Calculated properties

Compound, Space group, Functional, Elastic constant C44 [GPa], Poisson's ratio (Hill average), Vickers hardness (empirical estimate) [GPa], Longitudinal speed of sound in a polycrystal [km/s], Transverse speed of sound in a polycrystal [km/s], Elastic Debye temperature [K]
Al4In4Sb5As3, P3m1, PET-OMat-S (machine-learned potential), 19.87, 0.290, 3.397, 4.010, 2.179, 231.2